First-principles data

compound & symmetry & case & experiment & functional & result \\
\hline
HfRhPb & Pnma & -0.75% uniaxial strain along [100] & - & HSE & calculated band gap 0.00 eV \\
Mn2AuSnS4 & I-42m & - & - & LDA & net moment 0.00 μB/atom \\
trigonal strontium metatantalate (SrTa₂O₆) & #162 & under biaxial strain of +2.4% in the (10-10) plane & unstrained SrTa2O6 (orthorhombic, Pnma): band gap 4.4 eV & MS0 & calculated smallest direct gap 4.745 eV \\
tetragonal CdSiN₂ & #122 & under biaxial strain of -1.2% in the (001) plane & - & HLE17 & mean electron mass 0.32 m_e \\
Hf4TeSe3 & C2 & -1.6% biaxial strain in the (010) plane & - & PET-OMAD-S (machine-learned potential) & volume 19.6 Å³/atom \\
Rb2K2MgP2 & R-3m & - & - & PBEsol+D3 & calculated smallest direct gap 0.730 eV \\
β-trigermanium tetranitride & #176 & [1-100]–[11-20] shear strain: +2.4% & - & HSE & mean electron mass 0.27 m_e \\
Ru2Ni3Al3Si2 & Amm2 & +3% biaxial strain in the (001) plane & - & MVS & density of states within about 0.2 eV of the Fermi level 0.336 states/eV per atom \\